Computed values

| Crystal | Symmetry | System | Method | Result |
|---|---|---|---|---|
| InSbS3 | C2/m | sheet, 1 layer | r2SCAN+D3(BJ)-ATM | cleaving energy 0.2 J m-2 |
| Zr4NiGa | I422 | neutral Ga-on-Ni antisite, 24-atom cell | GAM | average DOS within approximately ±0.4 eV of the Fermi level 1.176 states/eV per atom |